First-principles data

hexagonal NbSi2 (P6_222), P at a vacancy trap on the Si sublattice | RPBE on rescaled r2SCAN geometries (remark: not checked against measurements) | common logarithm of the vacancy content per matrix atom that puts half of the P in P–vacancy complexes at 100 °C -73.6 | common logarithm of the vacancy content per matrix atom that puts half of the P in P–vacancy complexes at 400 °C -41.2 | common logarithm of the vacancy content per matrix atom that puts half of the P in P–vacancy complexes at 800 °C -26.1
tetragonal TiAl3 (I4/mmm), P at a vacancy trap on the Ti sublattice | r2SCAN meta-GGA (remark: not checked against measurements) | common logarithm of the vacancy content per matrix atom that puts half of the P in P–vacancy complexes at 100 °C -31.2 | common logarithm of the vacancy content per matrix atom that puts half of the P in P–vacancy complexes at 400 °C -17.9 | common logarithm of the vacancy content per matrix atom that puts half of the P in P–vacancy complexes at 800 °C -11.7